Calculated properties

* monoclinic Sc2Pt3Cu2 [C2/m]: r²SCAN ΔHf -0.8 eV/atom
* tetragonal SrRhAl5 [P4/mmm]: r²SCAN worst-axis ρ0λ 28.6 ×10⁻¹⁶ Ω m²
* rhombohedral Cu2Al3 [R-3m]: r²SCAN ΔHf -0.1 eV/atom
* C22H28F2O9 [C2]: r²SCAN+rVV10 shear modulus G 5.6 GPa, Young's modulus 15.0 GPa, Poisson coefficient 0.33, volumetric mass density 1.45 g cm⁻³, bulk modulus 13.1 GPa, universal elastic anisotropy index 1.1